Calculated properties

Formula	Functional	d(Al–N) of the new bond in the first product [Å]	Mayer's bond order for the new aluminum-nitrogen bond in the first-listed product	Hirshfeld stockholder charge on the first product's aluminum atom [e]	Length of the newly formed H–F bond in the second product [Å]	Mayer bond index for the H-F bond formed in the second product
gas-phase protolytic ligand exchange between AlF3 and (CH3)3CNH2 forming Al((CH3)3CNH)F2 and HF	ωB97X-D3(BJ)	1.75	1.27	0.72	0.93	0.97